First-principles data

Within transition-state theory on optB88-vdW//r2SCAN+rVV10 (no better than guessing on published processes), the initial uptake of MoOCl4 with no inhibitor on bare Mo(110) versus amorphous SiO2 with 4.1 Si-CH3 per nm² (10 Pa precursor partial pressure) (remark: r2SCAN+rVV10 missed its lab check on sticking probabilities; first steps on ideal surfaces, not a film's selectivity; one patch of a glass that a learned potential made; the limits are for a further step that takes 1 s or no time; the slab may have a lower form; this approach missed its lab check on selectivity; uptake on Mo(110) may be too high) is found to have a lower limit of log10 of the uptake rate on Mo(110) over that on methylated SiO2 (250 °C) of 11.1, a lower limit of log10 of the uptake rate on Mo(110) over that on methylated SiO2 (400 °C) of 9.5, a lower limit of log10 of the uptake rate on Mo(110) over that on methylated SiO2 (550 °C) of 8.4, a upper limit of log10 of the uptake rate on Mo(110) over that on methylated SiO2 (250 °C) of 16.3, a upper limit of log10 of the uptake rate on Mo(110) over that on methylated SiO2 (400 °C) of 13.6 and a upper limit of log10 of the uptake rate on Mo(110) over that on methylated SiO2 (550 °C) of 13.4.